First-principles data

CaAl$_2$Te$_4$ [I422] / PET-OMAD-S (machine-learned potential) / bulk modulus B: 29 GPa